DFT results

compound & space group & case & method & average outward relaxation of the first-neighbor shell around the defect [Å] & maximum change in position of a host atom [Å] \\
\hline
intermetallic MgY₄Rh₅ & P4/mmm & neutral rhodium vacancy defect (site 1 of 3), 40-atom host supercell & r²SCAN & -0.004 & 0.041 \\
intermetallic PtAu & P6₃/mmc & neutral platinum vacancy defect, 48-atom host supercell & r²SCAN & -0.042 & 0.083 \\
calcium lead sulfide CaPb₄S₅ & Immm & neutral sulfur vacancy defect (site 1 of 3), 30-atom host supercell & r²SCAN & -0.047 & 0.227 \\
actinium scandium oxide AcScO₃ & R-3c & neutral actinium vacancy defect, 40-atom host supercell & r²SCAN & 0.317 & 0.317 \\
lanthanum yttrium lutetium oxide La₂YLuO₆ & P2₁/c & neutral oxygen vacancy defect (site 3 of 3), 40-atom host supercell & HSE & 0.058 & 0.111 \\
intermetallic ZrTiPd₁₄ & P4/mmm & neutral palladium vacancy defect (site 2 of 5), 32-atom host supercell & r²SCAN & -0.019 & 0.027 \\
Ba2TaAs3 & Cmcm & neutral As-on-Ta antisite, 24-atom cell & r²SCAN & 0.204 & 0.311 \\
hafnium nickel silicide Hf₂Ni₂Si₃ & P2₁/m & neutral silicon vacancy defect (6-fold site), 28-atom host supercell & r²SCAN & 0.005 & 0.132 \\